First-principles data

When Ta$_{2}$W (space group I4/mmm) is calculated with HSE06, the computed E$_{gap}$ is 0.0 eV.
We ran HSE06 on a (010) slab of Ga$_{3}$Al$_{2}$P$_{4}$Sb (space group Imm2) (5.9 Å thick) and found that its computed E$_{gap}$ is 0.0 eV.
We ran r2SCAN+D3(BJ) on neutral antisite Al on the Sc sublattice in ScAlCl$_{6}$ (space group R3) (vs. pure elements, 32 atoms/cell) and found that its defect formation energy is 2.6 eV.
We ran r2SCAN+rVV10 on the (010) surface of In3AlN2As2 (space group Cm) (9.1 Å film) and found that its computed E$_{gap}$ is 0.2 eV.